Calculated properties

[r2SCAN meta-GGA] Sc5Mg4Pt4 (I4/m): bulk modulus = 92 GPa